First-principles data

According to r2SCAN meta-GGA, triclinic ScAsO4·H2O (P-1) has an energy above the ground-state hull of 0.0 meV/atom, a cohesive energy of 4.87 eV atom⁻¹ and a ρ_calc of 3.32 g/cc.
At the r2SCAN+rVV10 level, NiIn2Se4 (P1) shows an energy above the ground-state hull of 51 meV/atom, a cohesive energy of 3.53 eV atom⁻¹ and a ρ_calc of 5.51 g/cc.